Crystal  Space group  System  Theory  Remark  Result
Ga5Y3O12  Ia-3d  gallium-on-yttrium antisite defect  r2SCAN with HSE06 band edges  further charges may be stable  transition level above valence band (+1/0) 1.17 eV; transition level below conduction band (+1/0) 4.18 eV; transition level above valence band (0/-2) 4.71 eV; transition level below conduction band (0/-2) 0.64 eV
MnBiS2Cl(001) surface  Pnma  outermost layer Mn, subsurface S  r²SCAN  -  moment within spheres of topmost atoms (Mn) 4.14 μB